Calculated properties

With r²SCAN+rVV10, we obtain for the band of the bend of OH bonded to two Hf (the highest in wavenumber of 4 such; one mode per cell) at the reacting site after the step O-H* + SiCl4 → O-SiCl3* + HCl on hydroxylated (1̄11) surface of monoclinic HfO₂ with 2.3 terminal OH/nm² and 2.3 bridging OH/nm² (supercell cross-section 1.3 nm²) (remark: not checked against measurements; the product may have lower forms) an infrared band strength per cell for out-of-plane polarisation of 2.9 km/mol.
With optB86b-vdW on r²SCAN geometries, we obtain for a Cd-for-Al substitution in Ta₂AlC [P6₃/mmc, No. 194] (remark: not checked against measurements) a solution energy of Cd relative to bulk Cd and bulk Al of 1.02 eV.
Calculations on one Xe atom in amorphous GeS2 (at one cell's bottleneck, centred 1.48 Å from the nearest atom of the undisturbed glass, closest contact Xe to S 3.29 Å) with transition-state theory on r²SCAN+rVV10 (remark: not checked against measurements; a learned potential made the glass; the barrier is only a lower bound for its path; the top is approximate, as no saddle converged; uncertain by an order of magnitude or more; a real film may be far more permeable) yield a log10 permeability coefficient (mol m⁻¹ s⁻¹ Pa⁻¹) for that cell at 25 °C, dilute gas of -34.9, a log10 permeability coefficient (mol m⁻¹ s⁻¹ Pa⁻¹) for that cell at 200 °C, dilute gas of -27.3 and a log10 permeability coefficient (mol m⁻¹ s⁻¹ Pa⁻¹) for that cell at 400 °C, dilute gas of -23.4.
With DFT-PBEsol, we obtain for the band of the skeletal bend at C bonded to three C and Hf (mixed with the motion of the slab's own bonds; the lower in wavenumber of 2 such; 2 modes per cell) at the reacting site after the step Si-H* + Hf(MeCp)2Me(OMe) → Si-Hf(MeCp)2(OMe)* + CH4 on Si(100)-(2×1):H with one H bonded to each Si of every dimer (supercell cross-section 1.2 nm²) (remark: not checked against measurements; the product may have lower forms; less sure, as it couples to atoms that were held; rough, from few k-points) an integrated IR absorption intensity per cell, summed over both in-plane polarisations of 2.5 km/mol.
With DD-RSH-CAM, we obtain for a Sb-for-Se substitution in ordered GeSe₀.₇₅S₀.₂₅ [P1̄, No. 2] (ordered-alloy cell, site 2i, Ge coordination number 3, mean interatomic distance to these Ge atoms 2.57 Å) (remark: a further charge may be stable; this method missed its lab check) a q_max (stable charge states) of 0.00 e and a lower limit of the stable charge states of -1 e.
With r²SCAN+rVV10, we obtain for the reaction H* + H* → H2(g) (recombinative desorption) at two top atoms that face each other across a trough (Ge-H and Ge-H) on H-covered Ge(110) (1.36 nm² cell) (remark: this method missed its lab check on barriers) an activation energy of 1.73 eV and a reverse activation barrier measured from the adsorbed final state of 0.10 eV.
Calculations on near-interface C_O plus F in an a-SiO₂/a-InGaZnO₄ stack (z = 1.7 Å into amorphous InGaZnO₄, with z = 0 at interface 1) with TASK (remark: one site in one model; shallow levels aren't counted; the passivant doesn't stay bonded at the defect; includes a wider rearrangement of the stack) yield a stable defect charge at EF − EV = 0, with EV that of a-InGaZnO₄ of 5 e and a stable charge state at the CBM of amorphous InGaZnO₄ of -1 e.
Calculations on a vanadium-for-Si substitution complexed with a C monovacancy in 4H-silicon carbide [P6₃mc, No. 186] (h site of C, k site of Si, net magnetization 0 μB in the -1 charge state and 1 μB in the -2 charge state, -1 charge state in a metastable structure) with r²SCAN + one-dimensional multiphonon theory with HSE06 coupling (remark: may be a broken-symmetry spin state; such values missed their lab check badly, and real capture can be far faster) yield a direct non-radiative multiphonon capture cross-section for electrons at 300 K, defect initially in charge state -1 of 2.3e-18 cm².